First-principles data

formula	symmetry	case	method	Sc off-centering distance d_off [Å]
β-Si3N4	P63/m	Sc on Si's site, charge -1	r²SCAN	0.14